Simulation summary

When La5GeSe4 (I4/m) is calculated with r2SCAN+rVV10, the L* (CIELAB colour) is 57, the redness (a*) is 1, the color parameter b* is 2 and the metric chroma C*ab is 2. When zinc metavanadate (ZnV2O6) (Amm2, No. 38) is calculated with r²SCAN, the mean Bader charge on zinc atoms is 1.46 e, the mean Bader charge on vanadium atoms is 2.30 e and the mean Bader charge on oxygen atoms is -1.01 e. We ran r2SCAN+rVV10 on ordered K0.5Na0.5GaBr4 (R-3, No. 148) and found that its occupied Br 4p band center relative to the valence band maximum is -1.25 eV. When GaCo4La (P-6m2, No. 187) is calculated with r²SCAN, the magnetic moment per atom is 0.93 μB/atom. When AuV6 (R-3, No. 148) is calculated with r²SCAN, the PDOS(EF) of vanadium 3d orbitals per eV per atom of V is 0.84 and the PDOS(EF) of gold 5d orbitals per eV per atom of Au is 0.18. When C20H15N2OP (P-1, No. 2) is calculated with r2SCAN+rVV10, the hole mass mh at 10° off the b-axis is 5.6 mₑ. When dialuminium titanium pentaoxide (Al2TiO5) (Cmc21, No. 36) is calculated with r²SCAN, the density-of-states mass of conduction electrons is 7.7 mₑ, the effective density of states at the conduction band edge at 300 K is 5.3e+20 cm⁻³, the energy separation to the next conduction band is 0.00 eV, the hole eff. mass is 2.6 mₑ, the density of states effective mass of holes is 5.4 mₑ and the hole effective density of states (Nv) at 300 K is 3.2e+20 cm⁻³. When Ni5YAs2 (Immm, No. 71) is calculated with r²SCAN, the distance between the nearest nickel and arsenic atoms is 2.26 Å and the distance between the nearest yttrium and arsenic atoms is 2.93 Å. When CrCu3Rb2F12 (C2/m, No. 12) is calculated with r2SCAN+U, the formation enthalpy is -2.41 eV atom⁻¹. When BiLa3O7 (Cmcm, No. 63) is calculated with GW (G₀W₀@r2SCAN), the computed bandgap is 3.07 eV. When Bi4ZnY2 (P-4m2, No. 115) is calculated with r2SCAN+rVV10, the reflectance at 450 nm is 54 %, the reflectance at 550 nm is 49 %, the reflectance at 633 nm is 50 % and the reflectance at 650 nm is 51 %. We ran r²SCAN on Zr3Hf2Sb3 (P63/mcm, No. 193) and found that its DOS at EF is 0.68 per eV per atom. We ran r²SCAN on Rb2PdI6O18 (R-3, No. 148) and found that its cell volume per atom is 16.0 Å^3/atom. When U2Sr2O7 (Imma, No. 74) is calculated with r2SCAN+U, the formation energy relative to the convex hull is 3 meV per atom and the crystal density is 7.14 g/cc. We ran r²SCAN on Bi3Pd12Ti (P4/mmm, No. 123) and found that its N(EF) with SOC is 0.68 per eV per atom. When V7Al (R-3m) is calculated with r²SCAN, the PDOS(EF) of vanadium 3d orbitals per eV per atom of V is 1.16 and the PDOS(EF) of aluminum 3p orbitals per eV per atom of Al is 0.29.